Formula & Space group & System & Method & Remark & Result \\
\hline
amorphous phase of In-Ga-Zn-O with 1:1:4 cation stoichiometry & - & Zn atom (with a share of the trapped electrons; neighbours O at 1.98, 2.03 and 2.03 Å; nearest metal Zn at 2.52 Å; 1.76 Å from the defect) at an O vacancy (charge 0; the missing O was bonded to 4 Zn; nearest metals Zn at 1.5 Å, Zn at 1.8 Å, Zn at 1.9 Å, Zn at 3.2 Å and Zn at 3.3 Å) & HSE06 ΔSCF on r2SCAN geometries & not checked against measurements; a learned potential made the glass & core-level Zn 2p binding-energy shift (relative to its element's mean in the defect-free film) -0.09 eV \\
tetragonal TiPbO₃ & P4mm, tetragonal & Ga substituting for Pb & HSE & - & distance from the Ga atom to its nearest neighbour, O (charge +1) 1.87 Å; displacement of the Ga atom from the lattice site (charge +1) 1.18 Å; distance from the Ga atom to its nearest neighbour, O (charge -1) 2.37 Å; displacement of the Ga atom from the lattice site (charge -1) 0.15 Å \\
Pca2₁ Hf₀.₅Zr₀.₅O₂ with Ga on 12.5% and Nb on 12.5% of the cation sites & - & stress-free, single Hf₁₂Zr₁₂Ga₄Nb₄O₆₄ special quasirandom structure, collective polarization reversal through the nonpolar tetragonal intermediate & r2SCAN+rVV10 & the tetragonal structure is distorted & mean travel of the anions relative to the cations 0.362 Å; effective charge of an anion over its travel -1.96 e \\
[ZnF₂(H₂O)₄](aq) + F⁻(aq) ⇌ [ZnF₃(H₂O)₂]⁻(aq) + 2 H₂O & - & - & ωB97M-V/SMD//B3LYP-D4 with no outer waters & this method missed its lab check; the method's mean absolute error on like measurements is 8.1 log units & log10 of the binding constant at 25 °C 11.7; standard Gibbs energy of reaction at 25 °C -66.9 kJ/mol \\
GaCuZr & P6₃/mmc, hexagonal & r2SCAN-optimized geometry & r2SCAN + Boltzmann transport with a constant mean free path & this method missed its lab check; the lattice has imaginary phonons at 295 K in one or more functionals & ordinary weak-field Hall coefficient at 295 K (negative if electron-like) (field along a) 0.728 ×10⁻¹⁰ m³/C; ordinary weak-field Hall coefficient at 295 K (negative if electron-like) (field along c) 4.68 ×10⁻¹⁰ m³/C; ordinary weak-field Hall coefficient at 295 K (negative if electron-like) (averaged over directions) 2.04 ×10⁻¹⁰ m³/C \\
tetragonal (P42/nmc) HfO2 & - & clamped to the polar phase's (101) plane at -2% biaxial strain, in its own lowest orientation & r2SCAN+rVV10 & this method missed its lab check & energy relative to the polar Pca21 film 83.3 meV per formula unit \\
amorphous In-Ga-Zn oxide (In:Ga:Zn = 3:1:2) & - & Ga atom (bonded to 4 O; 3.00 Å from the defect) at interstitial H (charge +1; as a hydroxyl; nearest metals In at 2.6 Å, In at 2.7 Å, In at 2.7 Å, Zn at 2.9 Å and Ga at 3.0 Å) & r²SCAN & not checked against measurements; a learned potential made the glass; the structure isn't a minimum in HSE06; without the cell's charged background, about 0.2 eV higher per unit of positive charge; with the core hole its sign may differ & initial-state Ga 1s binding-energy shift (relative to its element's mean in the defect-free film) 0.36 eV; initial-state Ga 1s binding-energy shift (relative to the same atom without the defect) -0.05 eV \\
the reactant complex of the gas-phase abstraction Mo((CH3)3CN)2(N(CH3)2)2 + H → Mo(CH3C(CH2)(CH3)N)((CH3)3CN)(N(CH3)2)2 + H2 & - & doublet & ωB97X-D3(BJ) & - & entropy at 298 K and 1 bar relative to the separated reactants -109.9 J/(mol K); Mo-H distance (additional bond between the two reactants) 1.74 Å; Mo-H Mayer bond order (additional bond between the two reactants) 0.84; total Hirshfeld charge on the first reactant's atoms 0.13 e; net spin population on the first reactant's atoms 0.95 \\
diamond cubic Si & Fd-3m, cubic & substitutional Al dopant paired with the Fe interstitial, charge state +1, S = 2, approximately Cs symmetry & PBEsol on HSE06 geometries & - & net spin on all the Al atoms 0.11 electrons; net spin on all the Fe atoms 2.34 electrons; net spin on all the Si atoms 1.55 electrons \\
hafnon (HfSiO₄) & - & Cu substituting for Hf, ground-state structure at each charge state q & HSE & not checked against measurements & change in formation energy at a hydrostatic volume change of -1.5% (charge -3, Fermi level at the valence band top) 214 meV; change in formation energy at a hydrostatic volume change of +1.5% (charge -3, Fermi level at the valence band top) -241 meV; change in formation energy at -2% biaxial strain in the (001) plane (charge -3, Fermi level at the valence band top) 190 meV; change in formation energy at +2% biaxial strain in the (001) plane (charge -3, Fermi level at the valence band top) -376 meV; change in formation energy at -1% strain under uniaxial stress along [100] in the most favourable orientation (charge -3, Fermi level at the valence band top) 50 meV; change in formation energy at +1% strain under uniaxial stress along [100] in the most favourable orientation (charge -3, Fermi level at the valence band top) -82 meV \\
reaction Mo(N(CH3)2)4(g) + 8 H2O(g) → Mo(s) + 8 CO(g) + 20 H2(g) + 2 N2(g) & - & - & ωB97M(2) with measured sublimation enthalpies & the same calculation in ωB97M-V missed its lab check & reaction enthalpy at 298 K 10.01 eV \\
a-SiO₂ slab with 4.1 surface OH per nm² & - & reaction O-H* + Ru(EtCp)2 → O-Ru(EtCp)* + EtCpH (Ru(EtCp)2 = bis(ethylcyclopentadienyl)ruthenium) at a full inhibitor layer of (3-aminopropyl)triethoxysilane (bound by APTES + H* → SiC7H18NO2* + C2H6O; 1.4 per nm²), supercell area 1.45 nm², p_gas = 10 Pa & transition-state theory on r2SCAN+rVV10 & not checked against measurements; an unconfirmed saddle; one patch of a glass that a learned potential made; the separated products may be too high; the slab has a lower form; with estimated vibrations & log10 of the net rate per site in s⁻¹, ignoring competing reactions (150 °C) -26.1; log10 of the net rate per site in s⁻¹, ignoring competing reactions (250 °C) -21.7; log10 of the net rate per site in s⁻¹, ignoring competing reactions (350 °C) -18.7 \\